Computed values

Formula, System, Theory, Remark, Result
gas-phase oxidative addition Pt(CH3)2(cod) + CH4 → PtH(CH3)3(cod), "cod: 1,5-cyclooctadiene", r2SCAN-D4//ωB97X-D3(BJ), the same calculation in ωB97M-V missed its lab check on transition metals' reaction enthalpies; the path may end in a higher isomer of the product, 298 K reaction enthalpy 127.0 kJ mol⁻¹
gas-phase reaction Al(N(CH3)2)Br2 → AlHBr2 + CH3NCH2, -, r2SCAN-D4//PBE0-D3(BJ), not checked against measurements, ΔH_298K of reaction 189.1 kJ mol⁻¹
gas-phase ligand-exchange reaction TaBr₅ + AlCl₃ → TaBr₄Cl + AlBrCl₂, -, r2SCAN-D4//ωB97X-D3(BJ), not checked against measurements, 298 K reaction enthalpy -2.2 kJ mol⁻¹
the gas-phase reaction Zr(OtBu)4 + H2O → Zr(OH)(OtBu)3 + tBuOH, -, ωB97M(2)//PBE0-D3(BJ), not checked against measurements, ΔH_298K for the reaction 18.5 kJ mol⁻¹
"MoO₂Cl₂ + HCHO → Mo(HCOO)(OH)Cl₂ (addition, gas phase)", -, PW6B95-D3(BJ)//ωB97X-D3(BJ), not checked against measurements, 298 K reaction enthalpy -49.8 kJ mol⁻¹
gas-phase reaction cyclo[CH(CH(CH3)2)CH2CH2CH(CH3)CH2CH2] → cyclo[CH(CH3)CH2CH2CH(CHCH3)CH2CH2] + CH3, -, ωB97M(2)//PBE0-D3(BJ), not checked against measurements, ΔH_298K of reaction 365.7 kJ mol⁻¹
gas-phase reaction Al(CH3O)(CH3)2 → AlH(CH3)2 + HCHO, -, RPBE//PBE0-D3(BJ), the same calculation in ωB97M-V missed its lab check, ΔH_298K of reaction 190.9 kJ mol⁻¹
the gas-phase ligand exchange Ru(dmpd)2 + AlH3 → RuH(dmpd) + AlH2(dmpd), "dmpd: 2,4-dimethylpentadienyl", ωB97M-V//ωB97X-D3(BJ), not checked against measurements, 298 K reaction enthalpy 175.5 kJ mol⁻¹; free enthalpy of reaction ΔrG at 100 °C and 1 bar 147.3 kJ mol⁻¹; free enthalpy of reaction ΔrG at 200 °C and 1 bar 139.9 kJ mol⁻¹; free enthalpy of reaction ΔrG at 300 °C and 1 bar 132.4 kJ mol⁻¹; free enthalpy of reaction ΔrG at 400 °C and 1 bar 125.0 kJ mol⁻¹
the gas-phase protolysis Rh(CH2CHCH2)3 + H2O2 → Rh(CH2CHCH2)2(OOH) + CH3CHCH2, -, ωB97M-V//ωB97X-D3(BJ), this method missed its lab check on transition metals' reaction enthalpies, 298 K reaction enthalpy 32.2 kJ mol⁻¹; free enthalpy of reaction ΔrG at 100 °C and 1 bar 24.1 kJ mol⁻¹; free enthalpy of reaction ΔrG at 200 °C and 1 bar 22.2 kJ mol⁻¹; free enthalpy of reaction ΔrG at 300 °C and 1 bar 20.3 kJ mol⁻¹; free enthalpy of reaction ΔrG at 400 °C and 1 bar 18.5 kJ mol⁻¹
protonolysis reaction SiCl(CH₃)₃(g) + HI(g) → SiI(CH₃)₃(g) + HCl(g), -, CCSD(T)//ωB97X-D3(BJ), -, 298 K reaction enthalpy 12.6 kJ mol⁻¹
gas-phase reaction AlH2Et → AlH + C2H6, -, CCSD(T)//PBE0-D3(BJ), not checked against measurements, ΔH_298K for the reaction 97.1 kJ mol⁻¹
bimolecular gas-phase abstraction step SiH₃ + ReCl₅ → SiH₃Cl + ReCl₄, -, ωB97M-V//ωB97X-D3(BJ), this method missed its lab check on transition metals' reaction enthalpies; strong spin-orbit coupling is left out, 298 K reaction enthalpy -213.2 kJ mol⁻¹; free enthalpy of reaction ΔrG at 100 °C and 1 bar -219.4 kJ mol⁻¹; free enthalpy of reaction ΔrG at 200 °C and 1 bar -220.3 kJ mol⁻¹; free enthalpy of reaction ΔrG at 300 °C and 1 bar -220.9 kJ mol⁻¹; free enthalpy of reaction ΔrG at 400 °C and 1 bar -221.3 kJ mol⁻¹
gas-phase reaction SiBr(CH3)3 → SiBr(CH3)2 + CH3, -, rev-vdW-DF2//PBE0-D3(BJ), not checked against measurements, ΔH_298K of reaction 366.2 kJ mol⁻¹
protonolysis reaction SiHCl₃(g) + (CH₃)₃CNH₂(g) → SiCl₃NHC(CH₃)₃(g) + H₂(g), -, PW6B95-D3(BJ)//ωB97X-D3(BJ), -, 298 K reaction enthalpy -67.8 kJ mol⁻¹
bimolecular gas-phase insertion step SiCl₂ + TiF₄ → Ti(SiCl₂F)F₃, -, ωB97M-V//ωB97X-D3(BJ), this method missed its lab check on transition metals' reaction enthalpies, 298 K reaction enthalpy -75.9 kJ mol⁻¹; free enthalpy of reaction ΔrG at 100 °C and 1 bar -21.2 kJ mol⁻¹; free enthalpy of reaction ΔrG at 200 °C and 1 bar -5.3 kJ mol⁻¹; free enthalpy of reaction ΔrG at 300 °C and 1 bar 10.7 kJ mol⁻¹; free enthalpy of reaction ΔrG at 400 °C and 1 bar 26.7 kJ mol⁻¹
gas-phase reaction P(OEt)3 + H2O → P(OH)(OEt)2 + EtOH, -, ωB97M-V//PBE0-D3(BJ), not checked against measurements, ΔH_298K for the reaction 10.0 kJ mol⁻¹; Gibbs free energy of reaction at 298 K and 1 bar 2 kJ mol⁻¹; Gibbs free energy of reaction at 500 K and 1 bar -5 kJ mol⁻¹; Gibbs free energy of reaction at 700 K and 1 bar -13 kJ mol⁻¹
the gas-phase reaction cyclo[CH(CH2CH3)CH2CH2CH2CH2] → cyclo[C(CH2CH3)CH2CH2CH2CH] + H2, -, rev-vdW-DF2//PBE0-D3(BJ), not checked against measurements, ΔH_298K of reaction 91.4 kJ mol⁻¹
bimolecular gas-phase insertion step SiH₂ + VOCl₃ → VO(SiH₂Cl)Cl₂, -, ωB97M-V//ωB97X-D3(BJ), "this method missed its lab check on transition metals' reaction enthalpies; a species has a lower, rearranged form", 298 K reaction enthalpy -225.6 kJ mol⁻¹; free enthalpy of reaction ΔrG at 100 °C and 1 bar -171.7 kJ mol⁻¹; free enthalpy of reaction ΔrG at 200 °C and 1 bar -156.3 kJ mol⁻¹; free enthalpy of reaction ΔrG at 300 °C and 1 bar -140.8 kJ mol⁻¹; free enthalpy of reaction ΔrG at 400 °C and 1 bar -125.3 kJ mol⁻¹
bimolecular gas-phase abstraction step CH₃ + RhF₆ → CH₃F + RhF₅, -, CCSD(T)//ωB97X-D3(BJ), the same calculation in ωB97M-V missed its lab check on transition metals' reaction enthalpies, 298 K reaction enthalpy -288.8 kJ mol⁻¹
gas-phase reaction Bi(OiPr)3 + H2O → Bi(OH)(OiPr)2 + iPrOH, -, r2SCAN-D4//PBE0-D3(BJ), not checked against measurements, ΔH_298K for the reaction 2.9 kJ mol⁻¹
the gas-phase reaction Ge(NMe2)2 → GeH(NMe2) + MeN=CH2, -, ωB97M(2)//PBE0-D3(BJ), not checked against measurements, ΔH_298K for the reaction 140.1 kJ mol⁻¹
gas-phase reaction NbCl5 + H2O → NbCl4(OH) + HCl, -, ωB97M(2)//PBE0-D3(BJ), not checked against measurements, ΔH_298K for the reaction -3.2 kJ mol⁻¹
gas-phase reaction Ba(dmap)2 + H2O → Ba(OH)(dmap) + Hdmap, dmap: 1-dimethylamino-2-propoxo, CCSD(T)//PBE0-D3(BJ), not checked against measurements, ΔH_298K for the reaction 44.7 kJ mol⁻¹
gas-phase ligand exchange Ir(EtCp)(chd) + Al(CH3)3 → Ir(CH3)(chd) + Al(EtCp)(CH3)2, "chd: 1,3-cyclohexadiene", ωB97M-V//ωB97X-D3(BJ), not checked against measurements, 298 K reaction enthalpy 187.2 kJ mol⁻¹; free enthalpy of reaction ΔrG at 100 °C and 1 bar 178.8 kJ mol⁻¹; free enthalpy of reaction ΔrG at 200 °C and 1 bar 176.0 kJ mol⁻¹; free enthalpy of reaction ΔrG at 300 °C and 1 bar 173.2 kJ mol⁻¹; free enthalpy of reaction ΔrG at 400 °C and 1 bar 170.3 kJ mol⁻¹
gas-phase reaction AlI3 → AlI2 + I, -, ωB97M(2)//PBE0-D3(BJ), not checked against measurements, ΔH_298K of reaction 324.3 kJ mol⁻¹
the gas-phase reaction SiClF3 → SiF3 + Cl, -, ωB97M(2)//PBE0-D3(BJ), -, ΔH_298K of reaction 489.2 kJ mol⁻¹
gas-phase reaction CH3CH(CH3)NC(CH3)NC(CH3)CH3 → CH3CHNC(CH3)NC(CH3)CH3 + CH3, -, ωB97M-V//PBE0-D3(BJ), not checked against measurements, ΔH_298K of reaction 313.5 kJ mol⁻¹
the gas-phase silylation TiI4 + SiH4 → Ti(SiH3)I3 + HI, -, ωB97M-V//ωB97X-D3(BJ), not checked against measurements, 298 K reaction enthalpy 135.8 kJ mol⁻¹; free enthalpy of reaction ΔrG at 100 °C and 1 bar 126.3 kJ mol⁻¹; free enthalpy of reaction ΔrG at 200 °C and 1 bar 123.5 kJ mol⁻¹; free enthalpy of reaction ΔrG at 300 °C and 1 bar 120.4 kJ mol⁻¹; free enthalpy of reaction ΔrG at 400 °C and 1 bar 117.2 kJ mol⁻¹
gas-phase reaction MoOBr3 → MoBr3 + O, -, CCSD(T)//PBE0-D3(BJ), not checked against measurements, ΔH_298K of reaction 592.0 kJ mol⁻¹
the gas-phase reaction Sn(NEt2)4 + HF → SnF(NEt2)3 + HNEt2, -, r2SCAN-D4//PBE0-D3(BJ), not checked against measurements, ΔH_298K for the reaction -88.4 kJ mol⁻¹
gas-phase reaction C6H5NH2 + Si(O)(OSiH3)2 → Si(OH)(OSiH3)2(NHC6H5), "second reactant: a molecular model of a silanone, which is an Si=O; surface modeled: silica", PBE0-D3(BJ)//ωB97X-D3(BJ), not checked against measurements, 298 K reaction enthalpy -266.0 kJ mol⁻¹
gas-phase reaction SiCl3OCH(CH3)2 → SiCl3OC(CH3)2 + H, -, RPBE//PBE0-D3(BJ), not checked against measurements, ΔH_298K of reaction 365.7 kJ mol⁻¹